DFT results

When A15 Nb<sub>3</sub>Pt is calculated with MS2, the electronic DOS in a window of about ±0.2 eV centered on the Fermi energy is 1.277 states/eV per atom.

When Ba3ZrTi2O9 in P-3m1 is calculated with r²SCAN, the formation energy is -3.47 eV atom⁻¹.

We ran GW (G0W0 from HSE06) on KTlS3 in Cmc21 and found that its theoretical lowest direct band-gap energy E<sub>dir</sub> is 2.316 eV.

When Rb<sub>2</sub>NaAgTiSe<sub>4</sub> in C222 is calculated with PET-MAD-S 1.6 (machine-learned potential), the formation energy is -1.25 eV atom⁻¹.

When In<sub>4</sub>NAs<sub>3</sub> in Amm2 (biaxially strained by -2.25% in the (001) plane) is calculated with MS2, the electronic DOS in a window of about ±0.2 eV centered on the Fermi energy is 0.130 states/eV per atom.

We ran PET-OMat-S+D3(BJ) (machine-learned potential) on HfZrSnSe<sub>6</sub> in P312 ((0001) biaxial strain, ε<sub>∥</sub> = -1.5%, ε<sub>⊥</sub> = 0) and found that its elastic strain energy is 4.698 meV per atom and its mean in-plane stress σ<sub>∥</sub> (positive = tensile) is -2.077 GPa.

When Ni<sub>2</sub>ZrGe<sub>2</sub> in I4/mmm is calculated with SCAN, the electronic DOS in a window of about ±0.2 eV centered on the Fermi energy is 0.556 states/eV per atom.

When Mg<sub>3</sub>Si<sub>2</sub> in P4/mbm is calculated with PET-OMat-S (machine-learned potential) (remark: without LO-TO splitting), the highest optical phonon frequency at Γ is 401 cm^-1.

We ran PET-OMAD-S (machine-learned potential) on Cu3NbSeTe3 in R3m (remark: without LO-TO splitting) and found that its highest optical phonon frequency at Γ is 291 cm^-1.

When Ir5Pt in Cmmm is calculated with WC, the electronic DOS in a window of about ±0.2 eV centered on the Fermi energy is 1.039 states/eV per atom.

We ran LDA+SOC on TiPdS2 in P-6m2 and found that its electronic DOS in a window of about ±0.2 eV centered on the Fermi energy is 0.703 states/eV per atom and its average v<sub>F</sub> is 3.115 10⁵ m/s.

When GeCu<sub>2</sub>O<sub>4</sub> in Fddd (biaxially strained by +1% in the (110) plane) is calculated with r2SCAN+D3(BJ)-ATM, the total magnetic moment per atom is 0.00 μB/atom.

We ran HISS on LiPd<sub>2</sub>In in Fm-3m (remark: without LO-TO splitting) and found that its highest optical phonon frequency at Γ is 349 cm^-1.

We ran EV93 on KLiTl2O2 in Cm and found that its electron effective mass is 0.51 mₑ.

We ran HSE12s on MgZn<sub>4</sub>Se<sub>3</sub>Te<sub>2</sub> in Cm (biaxially strained by +1% in the (001) plane) and found that its theoretical energy band gap is 2.31 eV.

When ditantalum silicide in I4/mcm (+2.4% [100] uniaxial strain, lateral dimensions fixed) is calculated with HSE (remark: without LO-TO splitting), the highest optical phonon frequency at Γ is 433 cm^-1.